HSE06 on r2SCAN geometries predicts that a Ga atom (bonded to 4 O; 3.54 Å from the defect) at an O vacancy (charge +2; the missing O was bonded to 2 In and 1 Ga; nearest metals Ga at 1.9 Å, In at 2.4 Å, In at 2.6 Å, Ga at 3.5 Å and Ga at 3.5 Å) in a-InGaZnO$_{4}$ (cooling rate 270 K/ps) (remark: such values missed their lab check; a learned potential made the glass) has a C_Q(⁷¹Ga) of 12.8 MHz.